DFT results

We ran PBEsol on a substitutional Pb impurity at the Mg site (Pb_{Mg}) in rock-salt MgO (neutral) and found that its distance from Pb to O (the 6 nearest O) is 2.31 Å and its stretching force constant between Pb and O (the 6 nearest O) is 5.6 eV/Å².